a (001)-stacked superlattice of MgO and CaO, both in the sodium chloride structure (2 and 2 cation planes in turn, stress-free, space group P4/nmm, pseudocubic axes a ≤ b, single domain at 0 K and fixed strain) was studied in r²SCAN+rVV10 with PBEsol's Born charges and ε∞ (remark: not checked against measurements; r2SCAN+rVV10 misses the rise in permittivity seen in real (Be,Mg)O films), where its permittivity between fields of ±1 MV/cm (normal to the layers) equals 10.8, its polarization induced by 1 MV/cm (normal to the layers) equals 0.87 μC/cm² and its energy density stored at 1 MV/cm (normal to the layers) equals 0.43 J/cm³. a (110) superlattice of rutile TiO2 and GeO2 (3 and 1 cation planes in turn, stress-free, space group Pmmm, the ideal rutile cell's axes a ≤ b, single domain at 0 K and fixed strain) was studied in r²SCAN+rVV10 with PBEsol's Born charges and ε∞ (remark: this method missed its lab check; undoped rutile TiO2 comes out much too soft), where its permittivity between fields of ±1 MV/cm (normal to the layers) equals 50.0, its polarization induced by 1 MV/cm (normal to the layers) equals 4.34 μC/cm² and its energy density stored at 1 MV/cm (normal to the layers) equals 2.18 J/cm³. Within r²SCAN+rVV10 with PBEsol's Born charges and ε∞, a (001)-stacked superlattice of MgO and BeO, both in the sodium chloride structure (1 and 1 cation planes in turn, stress-free, space group P21, pseudocubic axes a ≤ b, single domain at 0 K and fixed strain) (remark: not checked against measurements; the rock-salt cell is probably only metastable; r2SCAN+rVV10 misses the rise in permittivity seen in real (Be,Mg)O films) is found to have a permittivity between fields of ±1 MV/cm (normal to the layers) of 7.48, a polarization induced by 1 MV/cm (normal to the layers) of 0.57 μC/cm² and an energy density stored at 1 MV/cm (normal to the layers) of 0.29 J/cm³. Within LDA, TiO$_{2}$ in the rutile structure ((100) film strained 50% of the way to the lattice of RuO2, space group Pnn2, the ideal rutile cell's axes, single domain at 0 K and fixed strain) (remark: the same calculation in r2SCAN+rVV10 missed its lab check; functionals disagree on how polar it is; the cell is polar, so this may be a frozen ferroelectric's response; undoped rutile TiO2 comes out much too soft) is found to have a permittivity between fields of ±1 MV/cm (normal to the film) of 258, a polarization induced by 1 MV/cm (normal to the film) of 22.77 μC/cm² and an energy density stored at 1 MV/cm (normal to the film) of 9.89 J/cm³. SrTiO$_{3}$ (perovskite, 4 f.u. cell, 1 Zr in place of Ti) (stress-free, space group P1, pseudocubic axes a ≤ b ≤ c, single domain at 0 K and fixed strain) was studied in r²SCAN+rVV10 with PBEsol's Born charges and ε∞ (remark: this method missed its lab check; seems to include a switch that may be irreversible; the cell is polar, so this may be a frozen ferroelectric's response; its symmetry isn't settled; omits the quantum motion that keeps real SrTiO3 non-polar), where its permittivity between fields of ±1 MV/cm (along b) equals 163, its polarization induced by 1 MV/cm (along b, in the stiffer sense) equals 8.01 μC/cm², its energy density stored at 1 MV/cm (along b, in the stiffer sense) equals 3.42 J/cm³, its polarization induced by 1 MV/cm (along b, in the softer sense) equals 20.62 μC/cm² and its energy density stored at 1 MV/cm (along b, in the softer sense) equals 3.85 J/cm³. Within PBEsol, rutile-type TiO$_{2}$ with 1 Zr substituted for Ti per 8 formula units (coherent (101) epilayer on SnO$_{2}$ substrate, SG P1, ideal rutile crystal axes, single domain, 0 K, const. strain) (remark: the same calculation in r2SCAN+rVV10 missed its lab check; for one orientation of the dopants; the cell is polar, so this may be a frozen ferroelectric's response; undoped rutile TiO2 comes out much too soft) is found to have a permittivity between fields of ±1 MV/cm (normal to the film) of 126, a polarization induced by 1 MV/cm (normal to the film, in the stiffer sense) of 10.88 μC/cm² and an energy density stored at 1 MV/cm (normal to the film, in the stiffer sense) of 5.38 J/cm³. Within PBEsol, rutile TiO2 with 2 Al for Ti and 1 O vacancy in 16 formula units (lowest arrangement found, (101) film clamped to the lattice of RuO2, space group P1, the ideal rutile cell's axes, single domain at 0 K and fixed strain) (remark: the same calculation in r2SCAN+rVV10 missed its lab check; the rutile cell can't hold a distortion that may lower it; for one orientation of the dopants; seems to include a switch that may be irreversible; the cell is polar, so this may be a frozen ferroelectric's response; undoped rutile TiO2 comes out much too soft) is found to have a permittivity between fields of ±1 MV/cm (normal to the film) of 223, a polarization induced by 1 MV/cm (normal to the film, in the stiffer sense) of 14.58 μC/cm² and an energy density stored at 1 MV/cm (normal to the film, in the stiffer sense) of 5.47 J/cm³. Within LDA, the 8-formula-unit SrTiO$_{3}$ perovskite supercell with 1 Sc substituted for Ti and 1 F for O (clamped single-domain crystal at 0 K, lowest-energy atomic arrangement found, optimized at zero stress, space group Cm, referred to pseudocubic axes a ≤ b ≤ c) (remark: the same calculation in r2SCAN+rVV10 missed its lab check; the cell is polar, so this may be a frozen ferroelectric's response; omits the quantum motion that keeps real SrTiO3 non-polar) is found to have a permittivity between fields of ±1 MV/cm (along c) of 165, a polarization induced by 1 MV/cm (along c, in the stiffer sense) of 12.45 μC/cm², an energy density stored at 1 MV/cm (along c, in the stiffer sense) of 4.74 J/cm³, a polarization induced by 1 MV/cm (along c, in the softer sense) of 16.65 μC/cm² and an energy density stored at 1 MV/cm (along c, in the softer sense) of 5.40 J/cm³. Within LDA, a rutile TiO$_{2}$/SiO$_{2}$ (100) superlattice (2 and 1 cation planes in turn, stress-free, space group Pnnm, the ideal rutile cell's axes, single domain at 0 K and fixed strain) (remark: the same calculation in r2SCAN+rVV10 missed its lab check; undoped rutile TiO2 comes out much too soft) is found to have a permittivity between fields of ±1 MV/cm (normal to the layers) of 29.8, a polarization induced by 1 MV/cm (normal to the layers) of 2.55 μC/cm² and an energy density stored at 1 MV/cm (normal to the layers) of 1.27 J/cm³. Ba-substituted Ruddlesden-Popper Sr$_{3}$Ti$_{2}$O$_{7}$ (1 Ba on Sr sites per 2 f.u.) (stress-free, space group Cmmm, the ideal Ruddlesden-Popper cell's axes a ≤ b, single domain at 0 K and fixed strain) was studied in PBEsol (remark: the same calculation in r2SCAN+rVV10 missed its lab check), where its permittivity between fields of ±1 MV/cm (along b) equals 146, its polarization induced by 1 MV/cm (along b) equals 12.85 μC/cm² and its energy density stored at 1 MV/cm (along b) equals 5.07 J/cm³. the perovskite polymorph of LaInO$_{3}$ (SG Pnma, relaxed to σ$_{ij}$ = 0, pseudocubic a ≤ b ≤ c, one domain, 0 K, fixed strain) was studied in r²SCAN+rVV10 with PBEsol's Born charges and ε∞ (remark: not checked against measurements), where its permittivity between fields of ±1 MV/cm (along a) equals 27.5, its polarization induced by 1 MV/cm (along a) equals 2.35 μC/cm² and its energy density stored at 1 MV/cm (along a) equals 1.19 J/cm³. perovskite CaTiO3 with 1 Al for Ti and 1 Nb for Ti in 8 formula units (lowest arrangement found, stress-free, space group P-1, pseudocubic axes a ≤ b ≤ c, single domain at 0 K and fixed strain) was studied in PBEsol (remark: the same calculation in r2SCAN+rVV10 missed its lab check; r2SCAN+rVV10 overestimates undoped CaTiO3's permittivity), where its permittivity between fields of ±1 MV/cm (along c) equals 147, its polarization induced by 1 MV/cm (along c) equals 12.89 μC/cm² and its energy density stored at 1 MV/cm (along c) equals 4.73 J/cm³. an anatase TiO$_{2}$ supercell of 16 formula units with 1 Ga substituting for Ti and 1 Cl for O (lowest in energy of the arrangements tried, relaxed to σ$_{ij}$ = 0, P1 space group, ideal anatase frame with a ≤ b, one domain, fixed-strain response at 0 K) was studied in PBEsol (remark: the same calculation in r2SCAN+rVV10 missed its lab check; the cell is polar, so this may be a frozen ferroelectric's response), where its permittivity between fields of ±1 MV/cm (along b) equals 62.0, its polarization induced by 1 MV/cm (along b, in the stiffer sense) equals 5.33 μC/cm², its energy density stored at 1 MV/cm (along b, in the stiffer sense) equals 2.64 J/cm³, its polarization induced by 1 MV/cm (along b, in the softer sense) equals 5.48 μC/cm² and its energy density stored at 1 MV/cm (along b, in the softer sense) equals 2.74 J/cm³. Within PBEsol, a rutile TiO$_{2}$/GeO$_{2}$ (100) superlattice (2 and 2 cation planes in turn, stress-free, space group Pmn21, the ideal rutile cell's axes, single domain at 0 K and fixed strain) (remark: the same calculation in r2SCAN+rVV10 missed its lab check; undoped rutile TiO2 comes out much too soft) is found to have a permittivity between fields of ±1 MV/cm (normal to the layers) of 28.2, a polarization induced by 1 MV/cm (normal to the layers) of 2.41 μC/cm² and an energy density stored at 1 MV/cm (normal to the layers) of 1.19 J/cm³. Within LDA, the perovskite polymorph of CaZrO$_{3}$ (single-domain (110) film, +2% biaxial epitaxial strain, Pnma, a$_{pc}$ ≤ b$_{pc}$, at 0 K and constant strain) (remark: not checked against measurements) is found to have a permittivity between fields of ±1 MV/cm (normal to the film) of 30.0, a polarization induced by 1 MV/cm (normal to the film) of 2.57 μC/cm² and an energy density stored at 1 MV/cm (normal to the film) of 1.30 J/cm³. Within LDA, rutile TiO2 with 1 Zr for Ti in 8 formula units ((110) film clamped to the lattice of MoO2, space group Cm, the ideal rutile cell's axes a ≤ b, single domain at 0 K and fixed strain) (remark: the same calculation in r2SCAN+rVV10 missed its lab check; for one orientation of the dopants; the cell is polar, so this may be a frozen ferroelectric's response; undoped rutile TiO2 comes out much too soft) is found to have a permittivity between fields of ±1 MV/cm (normal to the film) of 67.6, a polarization induced by 1 MV/cm (normal to the film) of 5.90 μC/cm² and an energy density stored at 1 MV/cm (normal to the film) of 2.91 J/cm³. Within PBEsol, an anatase TiO$_{2}$ supercell of 8 formula units with 2 In substituting for Ti and 2 F for O (lowest-energy config. found, stress = 0, SG P$\bar{4}$21m, ideal anatase axes, a ≤ b, single domain, const. strain, T = 0 K) (remark: the same calculation in r2SCAN+rVV10 missed its lab check) is found to have a permittivity between fields of ±1 MV/cm (along b) of 50.5, a polarization induced by 1 MV/cm (along b) of 4.39 μC/cm² and an energy density stored at 1 MV/cm (along b) of 2.17 J/cm³. Within LDA, a perovskite CaTiO$_{3}$ supercell of 8 formula units with 2 Ca replaced by La and another 1 Ca removed (lowest arrangement found, stress-free, space group Pmm2, pseudocubic axes a ≤ b ≤ c, single domain at 0 K and fixed strain) (remark: the same calculation in r2SCAN+rVV10 missed its lab check; the perovskite cell's tilts and polarity may come from its cation order; the cell is polar, so this may be a frozen ferroelectric's response; r2SCAN+rVV10 overestimates undoped CaTiO3's permittivity) is found to have a permittivity between fields of ±1 MV/cm (along a) of 117, a polarization induced by 1 MV/cm (along a) of 10.26 μC/cm² and an energy density stored at 1 MV/cm (along a) of 4.73 J/cm³. rutile TiO2 with 2 Al for Ti and 1 O vacancy in 16 formula units (lowest arrangement found, (110) film at -1% biaxial strain, space group Fmm2, the ideal rutile cell's axes a ≤ b, single domain at 0 K and fixed strain) was studied in LDA (remark: the same calculation in r2SCAN+rVV10 missed its lab check; the rutile cell can't hold a distortion that may lower it; functionals disagree on how polar it is; for one orientation of the dopants; the cell is polar, so this may be a frozen ferroelectric's response; undoped rutile TiO2 comes out much too soft), where its permittivity between fields of ±1 MV/cm (normal to the film) equals 116, its polarization induced by 1 MV/cm (normal to the film, in the stiffer sense) equals 7.22 μC/cm² and its energy density stored at 1 MV/cm (normal to the film, in the stiffer sense) equals 3.12 J/cm³. rutile TiO2 with 2 Al for Ti and 1 O vacancy in 8 formula units (lowest arrangement found, (001) film at -1% biaxial strain, space group Cm, the ideal rutile cell's axes a ≤ b, single domain at 0 K and fixed strain) was studied in r²SCAN+rVV10 with PBEsol's Born charges and ε∞ (remark: this method missed its lab check; undoped rutile TiO2 comes out much too soft), where its permittivity between fields of ±1 MV/cm (normal to the film) equals 63.8, its polarization induced by 1 MV/cm (normal to the film, in the stiffer sense) equals 5.34 μC/cm² and its energy density stored at 1 MV/cm (normal to the film, in the stiffer sense) equals 2.59 J/cm³. anatase TiO2 ((100) film at -1% biaxial strain, space group Imma, the ideal anatase cell's axes, single domain at 0 K and fixed strain) was studied in r²SCAN+rVV10 with PBEsol's Born charges and ε∞ (remark: this method missed its lab check), where its permittivity between fields of ±1 MV/cm (normal to the film) equals 63.8, its polarization induced by 1 MV/cm (normal to the film) equals 5.56 μC/cm² and its energy density stored at 1 MV/cm (normal to the film) equals 2.75 J/cm³. Within r²SCAN+rVV10 with PBEsol's Born charges and ε∞, anatase TiO2 with 1 Zr for Ti in 8 formula units ((001) film at 0% biaxial strain, space group P-42m, the ideal anatase cell's axes a ≤ b, single domain at 0 K and fixed strain) (remark: this method missed its lab check) is found to have a permittivity between fields of ±1 MV/cm (normal to the film) of 25.8, a polarization induced by 1 MV/cm (normal to the film) of 2.19 μC/cm² and an energy density stored at 1 MV/cm (normal to the film) of 1.09 J/cm³. anatase TiO2 with 2 Y for Ti and 1 O vacancy in 12 formula units (lowest arrangement found, stress-free, space group P1, the ideal anatase cell's axes a ≤ b, single domain at 0 K and fixed strain) was studied in PBEsol (remark: the same calculation in r2SCAN+rVV10 missed its lab check; the field probably drives it into or near another form; the cell is polar, so this may be a frozen ferroelectric's response), where its permittivity between fields of ±1 MV/cm (along a) equals 64.3, its polarization induced by 1 MV/cm (along a, in the stiffer sense) equals 3.80 μC/cm², its energy density stored at 1 MV/cm (along a, in the stiffer sense) equals 1.83 J/cm³, its polarization induced by 1 MV/cm (along a, in the softer sense) equals 7.42 μC/cm² and its energy density stored at 1 MV/cm (along a, in the softer sense) equals 4.17 J/cm³. Within r²SCAN+rVV10 with PBEsol's Born charges and ε∞, Zn-substituted rutile TiO$_{2}$ with interstitial hydrogen (8-f.u. supercell, 1 Zn_Ti, 2 H_i) (lowest-energy ordering found, stress-free Cm structure, ideal rutile setting with a ≤ b, clamped single-domain response at 0 K) (remark: this method missed its lab check; undoped rutile TiO2 comes out much too soft) is found to have a permittivity between fields of ±1 MV/cm (along c) of 87.6, a polarization induced by 1 MV/cm (along c) of 7.66 μC/cm² and an energy density stored at 1 MV/cm (along c) of 3.80 J/cm³. Within PBEsol, rutile TiO2 with 2 La for Ti and 1 O vacancy in 8 formula units (lowest arrangement found, (110) film at -2% biaxial strain, space group P1, the ideal rutile cell's axes a ≤ b, single domain at 0 K and fixed strain) (remark: the same calculation in r2SCAN+rVV10 missed its lab check; the rutile cell is probably only metastable; the rutile cell is partly reconstructed; for one orientation of the dopants; undoped rutile TiO2 comes out much too soft) is found to have a permittivity between fields of ±1 MV/cm (normal to the film) of 13.9, a polarization induced by 1 MV/cm (normal to the film, in the stiffer sense) of 1.13 μC/cm² and an energy density stored at 1 MV/cm (normal to the film, in the stiffer sense) of 0.56 J/cm³. anatase-phase TiO$_{2}$ with 2 Sc substituted for Ti and 1 O atom removed in a cell of 8 formula units (lowest in energy of the arrangements tried, relaxed to σ$_{ij}$ = 0, P1 space group, ideal anatase frame with a ≤ b, one domain, fixed-strain response at 0 K) was studied in PBEsol (remark: the same calculation in r2SCAN+rVV10 missed its lab check; the anatase cell is probably only metastable; the anatase cell is partly reconstructed), where its permittivity between fields of ±1 MV/cm (along b) equals 23.3, its polarization induced by 1 MV/cm (along b, in the stiffer sense) equals 1.95 μC/cm², its energy density stored at 1 MV/cm (along b, in the stiffer sense) equals 0.98 J/cm³, its polarization induced by 1 MV/cm (along b, in the softer sense) equals 1.99 μC/cm² and its energy density stored at 1 MV/cm (along b, in the softer sense) equals 1.00 J/cm³. Ruddlesden-Popper Sr4Ti3O10 ((001) film at +0.5% biaxial strain, space group Cmce, the ideal Ruddlesden-Popper cell's axes a ≤ b, single domain at 0 K and fixed strain) was studied in LDA (remark: the same calculation in r2SCAN+rVV10 missed its lab check; functionals disagree on whether it's polar; its symmetry isn't settled), where its permittivity between fields of ±1 MV/cm (normal to the film) equals 33.9, its polarization induced by 1 MV/cm (normal to the film) equals 2.91 μC/cm² and its energy density stored at 1 MV/cm (normal to the film) equals 1.45 J/cm³. Within r²SCAN+rVV10 with PBEsol's Born charges and ε∞, the 8-formula-unit perovskite CaTiO$_{3}$ cell containing 1 Ga and 1 Nb in place of Ti atoms (0 K clamped monodomain response, lowest-energy atomic arrangement found, zero-stress geometry in P1, axes a$_{pc}$ ≤ b$_{pc}$ ≤ c$_{pc}$) (remark: this method missed its lab check; functionals disagree on how polar it is; the cell is polar, so this may be a frozen ferroelectric's response; r2SCAN+rVV10 overestimates undoped CaTiO3's permittivity) is found to have a permittivity between fields of ±1 MV/cm (along b) of 149, a polarization induced by 1 MV/cm (along b, in the stiffer sense) of 11.80 μC/cm², an energy density stored at 1 MV/cm (along b, in the stiffer sense) of 4.47 J/cm³, a polarization induced by 1 MV/cm (along b, in the softer sense) of 14.38 μC/cm² and an energy density stored at 1 MV/cm (along b, in the softer sense) of 4.85 J/cm³. the perovskite polymorph of LaLuO$_{3}$ (epitaxial (001) film at -2% misfit strain, P21/m symmetry, a$_{pc}$ ≤ b$_{pc}$, single-domain state at 0 K, strain held fixed) was studied in r²SCAN+rVV10 with PBEsol's Born charges and ε∞ (remark: not checked against measurements), where its permittivity between fields of ±1 MV/cm (normal to the film) equals 31.6, its polarization induced by 1 MV/cm (normal to the film) equals 2.71 μC/cm² and its energy density stored at 1 MV/cm (normal to the film) equals 1.37 J/cm³. Within PBEsol, SrTiO$_{3}$ (perovskite, 8 f.u. cell, 4 Ca in place of Sr) (one quasi-random cell, (001) film at +3% biaxial strain, space group Pm, pseudocubic axes a ≤ b, single domain at 0 K and fixed strain) (remark: the same calculation in r2SCAN+rVV10 missed its lab check; the perovskite cell's tilts and polarity may come from its cation order; for one orientation of the dopants; the cell is polar, so this may be a frozen ferroelectric's response; omits the quantum motion that keeps real SrTiO3 non-polar) is found to have a permittivity between fields of ±1 MV/cm (normal to the film) of 47.1, a polarization induced by 1 MV/cm (normal to the film) of 4.08 μC/cm² and an energy density stored at 1 MV/cm (normal to the film) of 2.04 J/cm³. rutile-structured TiO$_{2}$ with 1 magnesium substituted for titanium and 1 missing oxygen atom per 8 formula units (lowest-energy configuration found, (001) film under 0% biaxial strain, space group Cm, ideal rutile axes with a ≤ b, single domain at 0 K and constant strain) was studied in PBEsol (remark: the same calculation in r2SCAN+rVV10 missed its lab check; the cell is polar, so this may be a frozen ferroelectric's response; undoped rutile TiO2 comes out much too soft), where its permittivity between fields of ±1 MV/cm (normal to the film) equals 119, its polarization induced by 1 MV/cm (normal to the film, in the stiffer sense) equals 10.32 μC/cm² and its energy density stored at 1 MV/cm (normal to the film, in the stiffer sense) equals 4.79 J/cm³. Within PBEsol, SrTiO$_{3}$ (perovskite, 8 f.u. cell, 4 Ca in place of Sr) (one quasi-random cell, (001) film clamped to the lattice of SrRuO3, space group Pm, pseudocubic axes a ≤ b, single domain at 0 K and fixed strain) (remark: the same calculation in r2SCAN+rVV10 missed its lab check; the perovskite cell's tilts and polarity may come from its cation order; for one orientation of the dopants; the cell is polar, so this may be a frozen ferroelectric's response; omits the quantum motion that keeps real SrTiO3 non-polar) is found to have a permittivity between fields of ±1 MV/cm (normal to the film) of 95.6, a polarization induced by 1 MV/cm (normal to the film) of 8.38 μC/cm² and an energy density stored at 1 MV/cm (normal to the film) of 4.16 J/cm³.